Q: What does rigid-ion Morse (force field) give for SnZr₂SiO₈ [#35]?
A: The cell volume per atom is 11 A^3/atom.